Q: What does r²SCAN give for chlorine-site sulfur in a sheet of ordered VCl<sub>1.5</sub>Br<sub>1.5</sub> (x_S = 8.33%) (remark: doubtful: the cells may differ in a second way, such as a distortion that only some of them made, so their differences needn't come from the stated change)?
A: The change in area per atom is -2.447 %.